rev-vdW-DF2 run on bare monoclinic ZrO2(-111), band of the Hf-O stretch of O bonded to Hf and two Zr (mixed with the skeletal bend at Zr bonded to seven O; one mode per cell) at the reacting site after the step HfCl4 → HfCl3* + Cl*, 1.3 nm² cell (remark: not checked against measurements; the product may have lower forms) finished: per-cell infrared absorption intensity for light polarized normal to the surface = 100 km/mol
DFT-PBEsol run on hydroxylated (001) surface of monoclinic HfO2 with 7.6 bridging OH groups per nm², band of the bend of OH bonded to two Hf and Mo (the lower in wavenumber of 2 such; one mode per cell) at the reacting site after the step O-H* + MoO2Cl2 → O-MoO2Cl* + HCl, supercell cross-section 1.1 nm² (remark: not checked against measurements; the product may have lower forms; less sure, as it couples to atoms that were held) finished: per-cell infrared absorption intensity for light polarized normal to the surface = 14 km/mol
rev-vdW-DF2 run on α-cristobalite SiO2(101) with a single-silanol density of 4.9 nm⁻², band of the Si-O stretch of OH bonded to Si (2 modes per cell) at the reacting site after the step O-HfI3* + NH3 → O-HfI2(NH2)* + HI (earlier: HfI4 binds at O-H and loses I as HI), supercell cross-section 1.6 nm² (remark: not checked against measurements; the product may have lower forms) finished: per-cell infrared absorption intensity for light polarized normal to the surface = 40 km/mol
DFT-PBEsol run on a-InGaZnO4 surface at a coverage of 6.9 OH/nm², band of the O-H stretch of OH bonded to Ga (one mode per cell) at the reacting site before the step O-H* + O-AlMe2* → (O)2AlMe* + CH4 (earlier: AlMe3 monomer binds at O-H and loses Me as CH4), supercell cross-section 1.2 nm² (remark: not checked against measurements; one small patch, and a learned potential made the glass; rough, from few k-points) finished: absolute IR intensity A per cell (E ∥ surface, both directions summed) = 47 km/mol
rev-vdW-DF2 run on clean (2 × 1) Si(001) surface, band of the rock of CH3 bonded to Ge (mixed with the scissor of GeH2 bonded to C and Si; the higher in wavenumber of 2 such; one mode per cell) at the reacting site after the step GeH3CH3(g) → GeH2CH3* + H* (at the two atoms of one dimer (bare Si and bare Si)), supercell cross-section 2.4 nm² (remark: not checked against measurements; the product may have lower forms) finished: per-cell infrared absorption intensity for light polarized normal to the surface = 2.1 km/mol
r2SCAN+rVV10 run on β-Si3N4(0001) covered with OH (6.0 nm⁻²) and NH (6.0 nm⁻²), band of the Si-O stretch of OH bonded to Si (3 modes per cell) at the reacting site before the step O-H* + HfCl4 → O-HfCl3* + HCl, supercell cross-section 1.5 nm² (remark: not checked against measurements) finished: per-cell infrared absorption intensity for light polarized normal to the surface = 100 km/mol
DFT-PBEsol run on Cl/Ge(001)-(2×1) (fully covered apart from the reacting sites), band of the antisymmetric deformation of SiH3 bonded to Ge (2 modes per cell) at the reacting site after the step SiH4(g) → SiH3* + H* (at the two atoms of one dimer (bare Ge and bare Ge)), supercell cross-section 2.6 nm² (remark: not checked against measurements; the product may have lower forms) finished: per-cell infrared absorption intensity for light polarized normal to the surface = 1.8 km/mol
DFT-PBEsol run on (NH2 + H)/AlN(10-10) at full coverage (one NH2 atop each surface Al, one H atop each surface N), band of the bend of NH bonded to three Al (the 4th highest in wavenumber of 4 such; 2 modes per cell) at the reacting site before the step N-H* + N-Hf(NH2)3* → (N)2Hf(NH2)2* + NH3 (earlier: HfCl4 binds at N-H and loses Cl as HCl, then NH3 replaces the grafted group's Cl with NH2, releasing HCl (three times)), supercell cross-section 0.9 nm² (remark: not checked against measurements; another conformer than in r2SCAN+rVV10; rough, from few k-points) finished: absolute IR intensity A per cell (E ∥ surface, both directions summed) = 320 km/mol
rev-vdW-DF2 run on bare wz-ZnO(10-10), band of the symmetric Mo-O stretch of O bonded to Mo and three Zn (mixed with the Zn-O stretch of O bonded to Mo and three Zn; one mode per cell) at the reacting site after the step MoO2Cl2 → MoO2Cl* + Cl*, supercell cross-section 1.3 nm² (remark: not checked against measurements; the product may have lower forms) finished: per-cell infrared absorption intensity for light polarized normal to the surface = 42 km/mol
rev-vdW-DF2 run on clean Mo(110) surface, band of the N-C stretch of CH3 bonded to N (mixed with the N-C stretch of CH2 bonded to two Mo and N; one mode per cell) at the reacting site after the step NMe2* → MeN=CH2* + H* (earlier: NMe2 is adsorbed alone), supercell cross-section 1.1 nm² (remark: not checked against measurements; the product may have lower forms) finished: per-cell infrared absorption intensity for light polarized normal to the surface = 6.5 km/mol
r2SCAN+rVV10 run on clean Ir(111) surface, band of the C-H stretch of CH3 bonded to C (the lower in wavenumber of 2 such; one mode per cell) at the reacting site after the step Pt(MeCp)Me3 → Pt(MeCp)Me2* + Me*, supercell cross-section 1.0 nm² (remark: not checked against measurements; other bonds also changed, which the equation doesn't show; the product may have lower forms) finished: per-cell infrared absorption intensity for light polarized normal to the surface = 0.0 km/mol
rev-vdW-DF2 run on hydroxylated α-Al2O3(0001) (15.3 bridging OH/nm²), band of the O-H stretch of hydrogen-bonded OH bonded to two Al (the higher in wavenumber of 2 such; one mode per cell) at the reacting site after the step O-SiMe3* + AlMe3 → O-AlMe2* + SiMe4 (earlier: SiMe3(NMe2) binds at O-H and loses NMe2 as HNMe2), supercell cross-section 1.4 nm² (remark: not checked against measurements; the product may have lower forms) finished: per-cell infrared absorption intensity for light polarized normal to the surface = 68 km/mol
r2SCAN+rVV10 run on clean Ru(0001) surface, band of the up-and-down vibration of H bonded to three Ru (one mode per cell) at the reacting site after the step Me* → CH2* + H* (earlier: Me is adsorbed alone), supercell cross-section 1.0 nm² (remark: not checked against measurements; the product may have lower forms) finished: per-cell infrared absorption intensity for light polarized normal to the surface = 0.2 km/mol
DFT-PBEsol run on clean Rh(111) surface, band of the up-and-down vibration of H bonded to three Rh (one mode per cell) at the reacting site after the step N2H4 → NHNH2* + H* (N2H4 dissociates at a bond to H), supercell cross-section 1.0 nm² (remark: not checked against measurements; the product may have lower forms) finished: per-cell infrared absorption intensity for light polarized normal to the surface = 0.1 km/mol
rev-vdW-DF2 run on cubic (zinc-blende) ZnS(110) with H2S adsorbed two-thirds molecularly and one-third dissociatively as SH and H, at one molecule per surface Zn site, band of the torsion of SH2 bonded to Zn (one mode per cell) at the reacting site after the step S-H* + MoO2Cl2 → S-MoO2Cl* + HCl, supercell cross-section 1.2 nm² (remark: not checked against measurements; the product may have lower forms; less sure, as it couples to atoms that were held) finished: per-cell infrared absorption intensity for light polarized normal to the surface = 1.3 km/mol
r2SCAN+rVV10 run on clean Si0.5Ge0.5(001) (2 × 1), band of the wag of BH2 bonded to Si (one mode per cell) at the reacting site after the step BH3(g) → BH2* + H* (at the two atoms of one dimer (bare Si and bare Si)), supercell cross-section 2.5 nm² (remark: not checked against measurements; the product may have lower forms) finished: per-cell infrared absorption intensity for light polarized normal to the surface = 5.4 km/mol